Computed values

Formula; Method; Result
Au electrode on InP(110) with a spacer of MgSe 1 planes thick; DFT-PBEsol; "base-10 logarithm of the density of mid-gap states 13.66 per eV and cm²; ideal work of adhesion 1.22 J/m²; Schottky barrier pinning factor (S) 0.34"
Pd on 3-plane Si on GaP(110); DFT-PBEsol; "base-10 logarithm of the density of mid-gap states 13.77 per eV and cm²; ideal work of adhesion 2.76 J/m²"